Computed values

When CN adsorbed on the (100) facet of RuAl with Al as the terminating layer is calculated with rev-vdW-DF2, the d_min(C–Al), adsorbate C to surface Al is 1.98 angstrom and the intra-adsorbate C–N bond length is 1.17 angstrom.

When Al(iPr-amd)(C2H5)2 adsorbed on Al-terminated θ-CuAl2(001) (iPr-amd: N,N'-diisopropylacetamidinate) is calculated with rev-vdW-DF2, the d_min(C–Al), adsorbate C to surface Al is 2.16 angstrom, the d_min(N–Al), adsorbate N to surface Al is 2.00 angstrom, the maximum Al-C bond length within the adsorbate is 2.53 angstrom, the d_max(C-C) within the adsorbate is 1.54 angstrom, the maximum Al-N bond length within the adsorbate is 2.02 angstrom and the maximum C-N bond length within the adsorbate is 1.55 angstrom.

When CCC adsorbed on the Al/Sc termination of Al3Sc(111) is calculated with rev-vdW-DF2, the d_min(C–Al), adsorbate C to surface Al is 2.04 angstrom, the d_min(C–Sc), adsorbate C to surface Sc is 2.20 angstrom and the d(C–C) in the adsorbate is 1.33 angstrom.

We ran rev-vdW-DF2 on CH2OH adsorbed on the (110) facet of Al3Ta with Al as the terminating layer and found that its d_min(C–Al), adsorbate C to surface Al is 2.05 angstrom, its d_min(O–Al), adsorbate O to surface Al is 1.94 angstrom, its intra-adsorbate C–H bond length is 1.10 angstrom, its intra-adsorbate C–O bond length is 1.51 angstrom and its intra-adsorbate O–H bond length is 0.98 angstrom.